DFT results

- Cu1 Pd1 Rh1 Ti1 (Pmmm, No. 47), keeping the ZrRhPdCu lattice: r2SCAN+D3(BJ)-ATM density of states within about 0.2 eV of the Fermi energy 0.312 states/eV per atom, mean carrier speed at the Fermi energy 3.003 10⁵ m/s
- Al1 Cu1 Ir1 Ni1 (F4̄3m, No. 216): HSE density of states within about 0.2 eV of the Fermi energy 0.313 states/eV per atom, mean carrier speed at the Fermi energy 6.434 10⁵ m/s, G_Hill 74.53 GPa, Young's modulus (Voigt–Reuss–Hill average) 199.9 GPa, elastic stiffness coefficient c11 256.3 GPa, elastic stiffness coefficient c12 186.1 GPa
- Sn1 Ti2 (I4/mmm, No. 139), keeping the Hf₂Sn lattice: HSE density of states within about 0.2 eV of the Fermi energy 1.015 states/eV per atom, mean carrier speed at the Fermi energy 1.941 10⁵ m/s
- Cu1 Ta2 Zr2 (I4/mmm, No. 139): rev-vdW-DF2 density of states within about 0.2 eV of the Fermi energy 1.173 states/eV per atom
- As2 Ga1 In2 Sb1 (P3m1, No. 156), +0.8% [0001] uniaxial strain: HSE12 density of states within about 0.2 eV of the Fermi energy 0.029 states/eV per atom
- Mn2 N1 (P6₃/mmc, No. 194), (0001) in-plane biaxial strain of +1.2%: r²SCAN density of states within about 0.2 eV of the Fermi energy 0.797 states/eV per atom, ΔE vs. the undeformed cell 4.790 meV per atom, average in-plane normal stress (+ tensile, − compressive) 7.454 GPa
- C1 Co1 N2 (P6₃/mmc, No. 194), (0001)-plane biaxial strain: -3%, cell clamped out of plane: GGA-PBEsol density of states within about 0.2 eV of the Fermi energy 0.331 states/eV per atom, ΔE vs. the undeformed cell 17.18 meV per atom, average in-plane normal stress (+ tensile, − compressive) -11.47 GPa
- Ga2 Mg3 Rh1 (Immm, No. 71), +2% [100] uniaxial strain: HSE (remark: doubtful: it relaxed to a cell whose proportions differ from the given one's by over 8%) density of states within about 0.2 eV of the Fermi energy 0.377 states/eV per atom, ΔE vs. the undeformed cell 1.472 meV per atom, stress along the uniaxial loading direction (positive for tension) 0.950 GPa
- IrPdO4 (Cmmm), +2.25% biaxial strain in the (001) plane, other dimensions held: LDA+SOC density of states within about 0.2 eV of the Fermi energy 0.833 states/eV per atom, maximum atom-resolved spin moment 0.000 μB
- B1 In3 N2 P2 (P4̄m2, No. 115), (001)-plane biaxial strain: +1.5%, cell clamped out of plane: PBEsol+D3 density of states within about 0.2 eV of the Fermi energy 0.112 states/eV per atom
- O1 Sc2 Ti1 (Cmmm, No. 65): HISS density of states within about 0.2 eV of the Fermi energy 0.475 states/eV per atom, mean carrier speed at the Fermi energy 4.174 10⁵ m/s
- Ca2 Co1 Rh3 (R3̄m, No. 166): optB88-vdW density of states within about 0.2 eV of the Fermi energy 1.081 states/eV per atom, spin polarization P close to the Fermi level -36.08 %, maximum atom-resolved spin moment 1.302 μB
- O2 Sb1 Y2 (I4/mmm, No. 139): MS1 density of states within about 0.2 eV of the Fermi energy 0.127 states/eV per atom
- Al1 Ti1 Y1 (P4/nmm, No. 129), keeping the YHfAl lattice: optB88-vdW density of states within about 0.2 eV of the Fermi energy 1.457 states/eV per atom
- Au1 O2 Sc2 (I4/mmm, No. 139): HSE density of states within about 0.2 eV of the Fermi energy 0.127 states/eV per atom
- RhSn2 (I4/mcm), on the lattice of CoSn2: optB88-vdW density of states within about 0.2 eV of the Fermi energy 0.343 states/eV per atom
- Si1 Ti5 (R32, No. 155): WC density of states within about 0.2 eV of the Fermi energy 0.950 states/eV per atom
- Al1 In1 Pt2 (Cmcm, No. 63): GGA-PBEsol density of states within about 0.2 eV of the Fermi energy 0.266 states/eV per atom, G_Hill 51.90 GPa, Young's modulus (Voigt–Reuss–Hill average) 138.5 GPa, Poisson's ratio νH in the Hill approximation 0.334, speed of sound (longitudinal, polycrystalline) 4.028 km/s, vt (polycrystal) 2.011 km/s
- Pd5 Ti3 (P4/mmm, No. 123), (110) in-plane biaxial strain of -1.6%: r²SCAN density of states within about 0.2 eV of the Fermi energy 0.585 states/eV per atom, ΔE vs. the undeformed cell 8.346 meV per atom, average in-plane normal stress (+ tensile, − compressive) -5.758 GPa
- Al1 Ni2 Pd1 (P4/mmm, No. 123), -1% [001] uniaxial strain: GGA-PBEsol density of states within about 0.2 eV of the Fermi energy 0.885 states/eV per atom, mean carrier speed at the Fermi energy 2.628 10⁵ m/s, spin polarization P close to the Fermi level -37.55 %, maximum atom-resolved spin moment 0.301 μB, ΔE vs. the undeformed cell 0.592 meV per atom, stress along the uniaxial loading direction (positive for tension) -1.427 GPa
- Ge3 Mo1 Si1 W1 (Amm2, No. 38): HSE density of states within about 0.2 eV of the Fermi energy 0.066 states/eV per atom
- Cu1 O1 Pd1 Sb1 (P4/nmm, No. 129), keeping the PdCuAsO lattice: r2SCAN+SOC density of states within about 0.2 eV of the Fermi energy 0.408 states/eV per atom
- As2 In3 N1 (P3m1, No. 156), -1.5% [0001] uniaxial strain: GGA-PBEsol density of states within about 0.2 eV of the Fermi energy 0.126 states/eV per atom, ΔE vs. the undeformed cell 1.818 meV per atom, stress along the uniaxial loading direction (positive for tension) -1.577 GPa
- Au1 Ti3 (I4/mmm, No. 139), keeping the Ti₃Cu lattice: OFR2 density of states within about 0.2 eV of the Fermi energy 1.271 states/eV per atom